Simulation summary

HSE06 hybrid DFT predicts that TlBi2O4Br in P4/mmm has a calculated energy band gap of 2.28 eV. HSE06 hybrid DFT predicts that CuLaGe in No. 187 has a calculated energy band gap of 0.00 eV. HSE06 hybrid DFT gives Heusler CrRu2Ge a calculated energy band gap of 0.35 eV. HSE06 hybrid DFT gives Yb2RaF8 in No. 12 a calculated energy band gap of 6.39 eV. HSE06 hybrid DFT predicts that SnSr2Ge2 in No. 65 has a calculated energy band gap of 0.00 eV. r2SCAN meta-GGA predicts that CaY2CuAu2In3 in Amm2 has a calculated energy band gap of 0.00 eV. r2SCAN meta-GGA predicts that Ga2NiY in No. 65 has a calculated energy band gap of 0.00 eV. r²SCAN+rVV10 gives In2PbTlBr6 in No. 146 a calculated energy band gap of 0.00 eV. HSE06 hybrid DFT gives ordered Cs0.25K0.25Na0.5Li3SiO4 in No. 87 a calculated energy band gap of 6.73 eV. HSE06 hybrid DFT predicts that BiSbP in No. 2 has a calculated energy band gap of 0.00 eV. HSE06 hybrid DFT predicts that BiGaLaSb in No. 20 has a calculated energy band gap of 0.00 eV. r²SCAN+rVV10 predicts that TiCe2K3Se6 in No. 12 has a calculated energy band gap of 0.24 eV. HSE06 hybrid DFT predicts that NpPr2Cs2Se6 in No. 12 (remark: 4f levels left out) has a calculated energy band gap of 2.44 eV. HSE06 hybrid DFT gives Li2CdRuF8 in Cmmm a calculated energy band gap of 2.92 eV. HSE06 hybrid DFT gives Na3Cr2TiSe6 in C2/m a calculated energy band gap of 1.37 eV. HSE06 hybrid DFT predicts that AlK6P3 in No. 11 has a calculated energy band gap of 1.31 eV. HSE06 hybrid DFT gives Cu2CrF6 in Pnnm a calculated energy band gap of 0.38 eV. HSE06 hybrid DFT predicts that Ba3MgW2O9 in C2 has a calculated energy band gap of 0.81 eV. HSE06 hybrid DFT gives AlBaGeH in No. 156 a calculated energy band gap of 1.21 eV. HSE06 hybrid DFT predicts that ordered CsCeSe1.5S0.5 in No. 156 has a calculated energy band gap of 2.96 eV. r2SCAN meta-GGA gives TiY2SrN4 in No. 63 a calculated energy band gap of 1.76 eV. HSE06 hybrid DFT gives AlBa2H7 in No. 15 a calculated energy band gap of 4.00 eV. HSE06 hybrid DFT predicts that CaNbO3 in P-1 has a calculated energy band gap of 1.88 eV. HSE06 hybrid DFT gives RhAg2NaF8 in No. 2 a calculated energy band gap of 0.70 eV.